Task: estimate the LAK + Landauer transport result for the bcc Mo(110) / one sheet of graphene / bcc Mo(110) junction (bottom first, surface-cell ratio 6:8:6, strained no more than 2.3%, each crystal rotated 7° then 7° from the previous one measured between close-packed rows, zigzag rows of the sheet) (remark: the same calculation in r2SCAN missed its lab check on sharp joins of pure metals; an idealized interface; a layer is distorted or partly rebuilt).
Answer: specific resistance 3.12 fΩ m², mean electron reflection probability 77.8 % and Landauer conductance per area 0.2498 ×10¹⁵ S/m²

Task: estimate the PBEsol + Landauer transport result for the Σ17(530)[001] STGB in fcc Al (remark: the same calculation in r2SCAN missed its lab check).
Answer: specific resistance 0.360 fΩ m², mean electron reflection probability 34.7 % and Landauer conductance per area 0.9656 ×10¹⁵ S/m²

Task: estimate the PBEsol + Landauer transport result for the Σ51 (117)[1-10] symmetric tilt grain boundary in rock-salt TiN (remark: the same calculation in r2SCAN missed its lab check on pure metals' clean boundaries).
Answer: specific resistance 1.83 fΩ m², mean electron reflection probability 67.9 % and Landauer conductance per area 0.3717 ×10¹⁵ S/m²

Q: What does PBEsol + SOC + Landauer transport give for the Σ83 (119)[1-10] symmetric tilt grain boundary in fcc Ir (remark: the same calculation in r2SCAN missed its lab check; may not be converged)?
A: The specific resistance is 0.614 fΩ m², the mean electron reflection probability is 54.3 % and the Landauer conductance per area is 0.8850 ×10¹⁵ S/m².

Q: What does LAK + Landauer transport give for the [010]-tilt symmetric (104) grain boundary in MoSi₂ (C11b structure) (remark: the same calculation in r2SCAN missed its lab check on pure metals' clean boundaries; sensitive to the cell, as the crystal has few channels)?
A: The specific resistance is 16.4 fΩ m², the mean electron reflection probability is 66.3 % and the Landauer conductance per area is 0.04039 ×10¹⁵ S/m².

Q: What does PBEsol + Landauer transport give for the metal stack of fcc Ir(111), 4 atomic planes of hexagonal close-packed Ru(0001), and fcc Ir(111) (bottom electrode first and aligned with the top one, up to 0.4% strain, close-packed rows parallel) (remark: the same calculation in r2SCAN missed its lab check on sharp joins of pure metals; an idealized interface)?
A: The specific resistance is 0.368 fΩ m², the mean electron reflection probability is 41.1 % and the Landauer conductance per area is 1.116 ×10¹⁵ S/m².

Task: estimate the r2SCAN + Landauer transport result for the Σ83 (735)[11-2] symmetric tilt grain boundary in rock-salt HfN (remark: this method missed its lab check on pure metals' clean boundaries; may not be converged).
Answer: specific resistance 2.25 fΩ m², mean electron reflection probability 72.5 % and Landauer conductance per area 0.3214 ×10¹⁵ S/m²

Task: estimate the PBEsol + Landauer transport result for the (0001)-oriented HCP Ti/HCP Ru heterostructure (3 small configurations sampled and the lowest in energy kept, lower crystal first, 2D unit cells matched 13:16, largest strain 1.1%, 14° between the crystals' close-packed rows, about 25% of each interface plane's atoms randomly swapped with the other's) (remark: the same calculation in r2SCAN missed its lab check on sharp joins of pure metals; the mixing is imposed, and needn't be stable; may not be converged).
Answer: specific resistance 1.79 fΩ m², mean electron reflection probability (incident from the lower Ti) 47.8 %, mean electron reflection probability (incident from the upper Ru) 79.1 % and Landauer conductance per area 0.3541 ×10¹⁵ S/m²